DFT results

1. Si(111):H with one H per top Si, etch step (*Si)SiBr3 + Br(g) → *Si• + SiBr4(g) (Br• breaking the last Si-Si back bond; once the site has reacted with 2 HBr), in-plane supercell area: 1.15 nm2: rev-vdW-DF2//r²SCAN+rVV10 (remark: not checked against measurements; its electronic state is in doubt; without the halogen atom's spin-orbit coupling) energy of the separated products relative to the separated reactants -2.01 eV
2. amorphous Ta2O5 with 4.7 OH per nm², Cl atom (bonded to Mo; accepting an H bond from O; Cl-Mo 2.36 Å) of intact adsorbed MoO2Cl2, coverage 0.79 per nm²: r²SCAN on r²SCAN+rVV10 geometries (remark: one small patch, and a learned potential made the glass; the surface is metastable, as it has a lower form) initial-state Bader charge of Cl (no core hole) -0.54 e, Q$_{Bader}$ of Cl (final state, incl. core-hole charge) 0.09 e, adsorbate Bader electron gain in the core-hole state (overstates charge transfer) 0.23